DFT results

NbHf3C2Si2 [P3m1, #156] / r2SCAN meta-GGA / DOS near E_F (about ±0.2 eV) 0.446 states/eV per atom
Cu5Ge [C2/m, #12], (100) face, 7.6 Å thin film / GGA-PBEsol (remark: doubtful) / DOS near E_F (about ±0.2 eV) 0.279 states/eV per atom
ScNbCo2 [P4/mmm], (110) surface, 6.4 Å film / DFT-LDA / DOS near E_F (about ±0.2 eV) 0.829 states/eV per atom / degree of spin polarisation around E_F -5.45 % / largest single-site spin moment (m_max) 0.245 μ_B
TiZr2Hf2N5 [I4mm, #107], (110) face, 6.7 Å thin film / HSE06 hybrid DFT / DOS near E_F (about ±0.2 eV) 0.296 states/eV per atom
Pt3YP [I4mm, #107], (100) face, 7.9 Å thin film / r2SCAN meta-GGA / DOS near E_F (about ±0.2 eV) 0.521 states/eV per atom
Ni5Rh4, film, in (100) orientation,, around 8 Å thick, {110} surface in the parent cubic setting, substitutional Pt on the outermost Ni sites / GGA-PBEsol / DOS near E_F (about ±0.2 eV) 1.872 states/eV per atom / degree of spin polarisation around E_F -15.46 % / largest single-site spin moment (m_max) 0.624 μ_B
NiIrSe4 [C2/m, #12], freestanding sheet, 1 layer thick / r2SCAN+D3(BJ) / DOS near E_F (about ±0.2 eV) 0.511 states/eV per atom
TaZr2Se5Te [Cm, #8] / r2SCAN+D3(BJ) / DOS near E_F (about ±0.2 eV) 0.354 states/eV per atom
AlPt2CaGe [P4/nmm, #129] / HSE06 hybrid DFT / DOS near E_F (about ±0.2 eV) 0.470 states/eV per atom
InAu4 [I4/m, #87] / DFT-LDA / DOS near E_F (about ±0.2 eV) 0.304 states/eV per atom
SnAu2Lu2 [P42/mnm, #136], (101) face, 10.5 Å thin film / HISS / DOS near E_F (about ±0.2 eV) 0.359 states/eV per atom
Nb2Ta2HfC5 [C2/m, #12], (010) face, 9.0 Å thin film / r2SCAN+SOC / DOS near E_F (about ±0.2 eV) 0.287 states/eV per atom